First-principles data

r2SCAN+rVV10 run on bare Ir(111), Si atom (in Br2Si; bonded to 2 Br, and to 2 Ir of the surface) of reacted SiBr4 (split into Br2Si (on Ir) and 2 × Br (on Ir)), coverage 0.98 per nm² (remark: other products may be lower) finished: Si-Br bond length (min) = 2.21 Å, d_max(Si–Br) = 2.37 Å, shortest Si(adsorbate)–Ir(surface) bond length = 2.29 Å, maximum bond length r_max(Si–Ir_surf) = 2.30 Å, height above the topmost non-hydrogen atom of the adsorbate-free surface = 1.9 Å
r2SCAN+rVV10 run on p(2×2) asymmetric-dimer reconstruction of clean Si(100), Si atom (in Br3Si; bonded to 3 Br, and to Si of the surface) of reacted SiBr4 (split into Br3Si (on Si) and Br (on Si)), θ = 0.85 nm⁻² (remark: other products may be lower) finished: Si-Br bond length (min) = 2.21 Å, d_max(Si–Br) = 2.24 Å, Si–Si_surf bond length = 2.32 Å, height above the topmost non-hydrogen atom of the adsorbate-free surface = 1.8 Å